Computed values

With r2SCAN+rVV10, we obtain for ClF3 adsorbed on fluorinated rutile SnO2(110), with 4.7 terminal F and 4.7 bridging F per nm² (coverage 0.78 per nm², intact) a shortest F-Sn bond length between adsorbate and surface of 2.15 Å and a largest adsorption-induced change in Cl-F bond length of 0.277 Å.